Simulation summary

Co on an Al site at the Σ5 (310)[001] symmetric tilt grain boundary of θ-phase CuAl2, 1 solute atom per 0.91 nm² / RPBE (remark: not checked against measurements; a lower, rearranged form isn't counted) / Rice-Wang change in the work of separation per solute atom (negative if embrittling) (solute left where the cleavage finds it) 0.61 eV
H solute at the Σ7(21-30)[0001] STGB in hcp Ru, 1 solute atom per 0.61 nm² / RPBE (remark: only its sign in r2SCAN was checked against measurements; the host has moments that may be an artifact) / Rice-Wang change in the work of separation per solute atom (negative if embrittling) (solute at its most stable site on either fracture surface) -0.58 eV
S at the Σ9 (111)/(-1-15)[1-10] asymmetric tilt grain boundary in fcc Cu, one solute atom per 1.00 nm² / DFT (PBEsol) (remark: only its sign in r2SCAN was checked against measurements) / Rice-Wang change in the work of separation per solute atom (negative if embrittling) (solute at its most stable site on either fracture surface) -2.01 eV
bcc Mo Σ13 (431)[-111] symmetric tilt grain boundary containing Mg, 1 solute atom per 1.01 nm² / DFT (PBEsol) (remark: only its sign in r2SCAN was checked against measurements) / Rice-Wang change in the work of separation per solute atom (negative if embrittling) (solute left where the cleavage finds it) -0.95 eV
interstitially dissolved F at the [001] symmetric tilt Σ5 (310) boundary in CsCl-type RuAl, 1 solute atom per 0.84 nm² / RPBE (remark: not checked against measurements) / Rice-Wang change in the work of separation per solute atom (negative if embrittling) (solute at its most stable site on either fracture surface) -2.94 eV
interstitial boron at the (131) twin boundary in C54 TiSi2, Γ = 1/0.73 atoms/nm², orthorhombic axes labelled so that a < b < c / r2SCAN meta-GGA (remark: not checked against measurements) / Rice-Wang change in the work of separation per solute atom (negative if embrittling) (solute at its most stable site on either fracture surface) -0.43 eV / change in the work of separation per area (solute at its most stable site on either fracture surface) -0.09 J/m² / free-surface segregation energy from an interstitial site in bulk TiSi2 (negative if bound) (solute at its most stable site on either fracture surface) -0.75 eV
C interstitial at the (110) twin boundary in MnP-type NiSi, 1 solute atom per 0.68 nm² / r2SCAN meta-GGA (remark: not checked against measurements; the fracture surfaces are metastable) / Rice-Wang change in the work of separation per solute atom (negative if embrittling) (solute left where the cleavage finds it) -0.30 eV / change in the work of separation per area (solute left where the cleavage finds it) -0.07 J/m² / free-surface segregation energy from an interstitial site in bulk NiSi (negative if bound) (solute left where the cleavage finds it) -1.04 eV
O atom in an interstitial site at the Σ11 (113) symmetric tilt grain boundary with tilt axis [1-10] in fluorite NiSi2, 1 solute atom per 0.72 nm² / RPBE (remark: not checked against measurements) / Rice-Wang change in the work of separation per solute atom (negative if embrittling) (solute at its most stable site on either fracture surface) -0.67 eV
F-doped Σ3 (112)[1-10] symmetric tilt grain boundary of fcc Ir, 1 solute atom per 0.72 nm² / r2SCAN meta-GGA (remark: only its sign was checked against measurements) / Rice-Wang change in the work of separation per solute atom (negative if embrittling) (solute at its most stable site on either fracture surface) -3.58 eV / change in the work of separation per area (solute at its most stable site on either fracture surface) -0.79 J/m²
Al at the Rh(111)/α-quartz SiO2(0001) coincidence interface with O-terminated SiO2, one solute per 0.81 nm² of interface, lattice-matched at 13:4 surface cells with a 13.9° twist, mismatch strain of -1.5% and -1.5% taken up by SiO2 / RPBE (remark: the same calculation in r2SCAN missed its lab check; an idealized interface, with no sites tried inside the SiO2; a lower, rearranged form isn't counted; the fracture surfaces are metastable; the bare oxygen-rich face may have a lower form) / Rice-Wang change in the work of separation per solute atom (negative if embrittling) (solute on the Rh fracture surface) 1.23 eV
P replacing Si at the coincidence-lattice interface between Ru(0001) and Si-terminated CoSi2(111), solute coverage 1 atom per 0.86 nm², 7:13 coincidence cell, 5.2° rotation, Ru strained 2% and 2% / r2SCAN meta-GGA (remark: this method missed its lab check; an idealized interface, with no sites tried inside the Ru; the conductor would break within itself first) / Rice-Wang change in the work of separation per solute atom (negative if embrittling) (solute on the Ru fracture surface) -0.51 eV / change in the work of separation per area (solute on the Ru fracture surface) -0.10 J/m²
Al at the coincidence interface of Cu(111) with N-terminated WC-type TaN(0001), one solute atom per 0.66 nm², matched at 4:3 surface cells, rotated by 30°, TaN strained by -0.6% and -0.6% / r2SCAN meta-GGA (remark: this method missed its lab check; an idealized interface, with no sites tried inside the TaN; the fracture surfaces are metastable) / Rice-Wang change in the work of separation per solute atom (negative if embrittling) (solute on the TaN fracture surface) -0.54 eV / change in the work of separation per area (solute on the TaN fracture surface) -0.13 J/m²
Cu at the coincidence interface of Al(111) with Al2-terminated α-Al2O3(0001), one solute per 0.83 nm² of interface, lattice-matched at 3:1 surface cells with a 30° twist, mismatch strain of 2.8% and 2.8% taken up by Al2O3 / r2SCAN meta-GGA (remark: this method missed its lab check; an idealized interface, with no sites tried inside the Al2O3; the interface's composition is only metastable; the fracture surfaces are metastable; the conductor would break within itself first) / Rice-Wang change in the work of separation per solute atom (negative if embrittling) (solute on the Al2O3 fracture surface) 0.52 eV / change in the work of separation per area (solute on the Al2O3 fracture surface) 0.10 J/m²
interstitially dissolved O at the [001] symmetric tilt Σ5 (310) boundary in CsCl-type RhAl, 1 solute atom per 0.84 nm² / DFT (PBEsol) (remark: not checked against measurements) / Rice-Wang change in the work of separation per solute atom (negative if embrittling) (solute at its most stable site on either fracture surface) -0.95 eV
Ti substituting for Ni at the Σ3 (111)[1-10] symmetric tilt grain boundary in CsCl-type NiAl, one solute atom per 0.57 nm² / r2SCAN meta-GGA (remark: not checked against measurements) / Rice-Wang change in the work of separation per solute atom (negative if embrittling) (solute at its most stable site on either fracture surface) -0.68 eV / change in the work of separation per area (solute at its most stable site on either fracture surface) -0.19 J/m² / free-surface segregation energy from a substitutional site in bulk NiAl (negative if bound) (solute at its most stable site on either fracture surface) -1.38 eV
Zn at the coincidence interface of Rh(111) with β-Si3N4(0001), one solute atom per 1.56 nm², matched at 25:3 surface cells, rotated by 30°, Si3N4 strained by 2% and 2% / r2SCAN meta-GGA (remark: this method missed its lab check; an idealized interface, with no sites tried inside the Si3N4; the host has moments that may be an artifact) / Rice-Wang change in the work of separation per solute atom (negative if embrittling) (solute on the Rh fracture surface) 0.03 eV / change in the work of separation per area (solute on the Rh fracture surface) 0.00 J/m²